Computed values

Calculations on AuNi3In4 [P3m1] (on the lattice of AuPd3In4) with DFT (PBE) yield a density of states within about 0.2 eV of the Fermi energy of 0.768 states/eV per atom.